Calculated properties

HSE predicts that the Nb_Ta defect in La2TaIr3Si4 (No. 115) (1-in-4 replacement) has a density of states within about 0.4 eV of the Fermi level of 0.465 states/eV per atom.
r²SCAN gives InB3P4 (No. 115) a density of states within about 0.4 eV of the Fermi level of 0.064 states/eV per atom.
DFT-LDA predicts that the V_Sn^{0} defect (site 2 of 2) in Ni3Ag3Sn2 (No. 25) (periodic cell with 32 atoms) has a density of states within about 0.4 eV of the Fermi level of 0.669 states/eV per atom.
GGA-PBEsol gives Sc2LiAlGa (No. 26) a density of states within about 0.4 eV of the Fermi level of 0.738 states/eV per atom, a highest zone-centre vibration of the computed cell of 421.4 cm⁻¹ and an energy of mixing from Sc2LiGa2 and Sc2LiAl2 in the P4/mbm structure of -0.877 meV/atom.